According to r²SCAN+rVV10, cubic ordered Cs$_{0.25}$Rb$_{0.75}$Br (space group Pm-3m, no. 221) has a hull distance of 24 meV atom⁻¹, an atomization energy per atom of 3.13 eV/atom and a ρ$_{calc}$ of 3.49 g/cm³.